Simulation summary

RhIn2 intermetallic (Fm-3m) | PET-OMAD-S (machine-learned potential) | arithmetic mean of the Voigt and Reuss shear moduli 27.24 GPa | Young's modulus E in the Hill approximation 74.95 GPa | C11 138.9 GPa | C12 81.59 GPa | C44 26.34 GPa | polycrystalline Poisson's ratio ν (Hill average) 0.376
RbCaCO3F (P-6m2) | DFT-PBEsol | arithmetic mean of the Voigt and Reuss shear moduli 27.09 GPa | Young's modulus E in the Hill approximation 69.98 GPa | C11 96.91 GPa | C12 33.74 GPa | C13 34.04 GPa
SrCoZn6 (P4/mmm) | PET-OMat-S (machine-learned potential) | arithmetic mean of the Voigt and Reuss shear moduli 13.16 GPa | Young's modulus E in the Hill approximation 36.71 GPa | C11 89.02 GPa | C12 38.29 GPa | C13 47.91 GPa | C33 78.66 GPa
BaGeS2 (Pm) | DFT-PBEsol | arithmetic mean of the Voigt and Reuss shear moduli 24.54 GPa | Young's modulus E in the Hill approximation 62.05 GPa | polycrystalline Poisson's ratio ν (Hill average) 0.264 | aggregate compressional wave velocity VP 4.122 km s⁻¹ | polycrystalline transverse sound velocity 2.333 km s⁻¹
CaMg2NBi (P4/mmm) | DFT-PBEsol | arithmetic mean of the Voigt and Reuss shear moduli 54.46 GPa | Young's modulus E in the Hill approximation 129.7 GPa | maximum zone-centre phonon frequency ω_max of the modelled cell 436.9 cm-1 | polycrystalline Poisson's ratio ν (Hill average) 0.191 | aggregate compressional wave velocity VP 5.101 km s⁻¹ | polycrystalline transverse sound velocity 3.153 km s⁻¹
L21 ZrPd2In | PET-OMAD-S (machine-learned potential) | arithmetic mean of the Voigt and Reuss shear moduli 36.25 GPa | Young's modulus E in the Hill approximation 100.2 GPa | C11 161.4 GPa | C12 132.4 GPa | C44 65.88 GPa | polycrystalline Poisson's ratio ν (Hill average) 0.382
Cd2HgS2Te (P3m1) | Stillinger-Weber (force field) | arithmetic mean of the Voigt and Reuss shear moduli 25.28 GPa | Young's modulus E in the Hill approximation 65.63 GPa | C11 88.16 GPa | C12 37.28 GPa | C13 34.96 GPa | C33 97.04 GPa
tin bismuth selenide SnBiSe3 (R-3) | PET-OMat-S+D3(BJ) (machine-learned potential) | arithmetic mean of the Voigt and Reuss shear moduli 15.19 GPa | Young's modulus E in the Hill approximation 38.96 GPa | C11 72.90 GPa | C12 23.00 GPa | C13 15.13 GPa | C33 35.27 GPa
Cr3Co intermetallic (Pmmm) | MEAM (force field) | arithmetic mean of the Voigt and Reuss shear moduli 39.20 GPa | Young's modulus E in the Hill approximation 110.1 GPa | polycrystalline Poisson's ratio ν (Hill average) 0.404 | aggregate compressional wave velocity VP 5.654 km s⁻¹ | polycrystalline transverse sound velocity 2.268 km s⁻¹ | Debye temperature from elastic constants 336.8 K
chalcopyrite zinc germanium nitride | PET-OMat-S (machine-learned potential) | arithmetic mean of the Voigt and Reuss shear moduli 94.85 GPa | Young's modulus E in the Hill approximation 237.1 GPa | C11 238.6 GPa | C12 112.0 GPa | C13 123.2 GPa | C33 229.3 GPa
SrScAlTeSe3 (Aem2) | PET-OMAD-S (machine-learned potential) | arithmetic mean of the Voigt and Reuss shear moduli 13.39 GPa | Young's modulus E in the Hill approximation 34.80 GPa | polycrystalline Poisson's ratio ν (Hill average) 0.299 | aggregate compressional wave velocity VP 3.272 km s⁻¹ | polycrystalline transverse sound velocity 1.750 km s⁻¹ | Debye temperature from elastic constants 190.7 K
vanadium tantalum titanium carbide VTa4TiC6 (P-3m1) | PET-OMAD-S (machine-learned potential) | arithmetic mean of the Voigt and Reuss shear moduli 169.2 GPa | Young's modulus E in the Hill approximation 424.5 GPa | C11 505.3 GPa | C12 162.9 GPa | C13 201.4 GPa | C33 455.2 GPa
NbSi3CGe3 (Pmm2) | PET-MAD-S 1.6 (machine-learned potential) | arithmetic mean of the Voigt and Reuss shear moduli 36.91 GPa | Young's modulus E in the Hill approximation 98.76 GPa | polycrystalline Poisson's ratio ν (Hill average) 0.338 | aggregate compressional wave velocity VP 5.824 km s⁻¹ | polycrystalline transverse sound velocity 2.882 km s⁻¹ | Debye temperature from elastic constants 360.8 K
sodium silver copper selenide Na2AgCuSe2 (P-6m2) | DFT-PBEsol | arithmetic mean of the Voigt and Reuss shear moduli 16.61 GPa | Young's modulus E in the Hill approximation 43.64 GPa | C11 108.0 GPa | C12 68.52 GPa | C13 17.40 GPa | C33 29.49 GPa
B2NP (Pmn2_1) | MACE-MPA-0 (machine-learned potential) | arithmetic mean of the Voigt and Reuss shear moduli 92.88 GPa | Young's modulus E in the Hill approximation 236.8 GPa | polycrystalline Poisson's ratio ν (Hill average) 0.275 | empirical-model Hv 14.02 GPa | aggregate compressional wave velocity VP 9.869 km s⁻¹ | polycrystalline transverse sound velocity 5.501 km s⁻¹
ScZrRuCu intermetallic (P4mm) | MACE-MPA-0 (machine-learned potential) | arithmetic mean of the Voigt and Reuss shear moduli 47.91 GPa | Young's modulus E in the Hill approximation 126.2 GPa | C11 196.9 GPa | C12 74.22 GPa | C13 83.24 GPa | C33 163.7 GPa